First-principles data

1. clean Si(001)-(2×1) apart from the reaction site, reaction F* + H* → HF(g) (recombinative desorption) at facing atoms of two dimer rows (Si-F and Si-H), 2.36 nm² slab cell: transition-state theory on RPBE//r²SCAN+rVV10 (remark: r2SCAN+rVV10 missed its lab check on barriers; a state with two lone dangling bonds may have a lower, spin-polarized form) decadic logarithm of the kinetic constant for passing over the barrier, k in s⁻¹, at 400 °C -5.3, decadic logarithm of the kinetic constant for passing over the barrier, k in s⁻¹, at 600 °C -0.9, decadic logarithm of the kinetic constant for passing over the barrier, k in s⁻¹, at 800 °C 1.8, decadic logarithm of the kinetic constant for passing over the barrier, k in s⁻¹, at 1000 °C 3.7
2. α-cristobalite SiO2(101) with 4.9 single silanols per nm², band of the O-H stretch of hydrogen-bonded OH bonded to Si (the lower in wavenumber of 2 such; one mode per cell) at the reacting site after the step O-H* + SiMe3(OMe) → O-SiMe2(OMe)* + CH4, 1.6 nm² cell: GGA-PBEsol (remark: not checked against measurements; the product may have lower forms) integrated IR absorption intensity per cell, polarised along the surface normal 250 km/mol